{"compound": "MgHf2Zn", "space_group": "P4mm, No. 99", "method": "HSEsol+SOC", "volume [Å^3/atom]": 20}
{"compound": "Ta2Ni3Rh", "space_group": "R-3m", "method": "vdW-DF-C09", "volume [Å^3/atom]": 13}
{"compound": "Ca2Mg3Pd2", "space_group": "C2/m, No. 12", "method": "PET-OMat-S (machine-learned potential)", "volume [Å^3/atom]": 23}
{"compound": "rubidium dichloroiodide", "space_group": "R-3m, No. 166", "method": "LDA", "volume [Å^3/atom]": 29}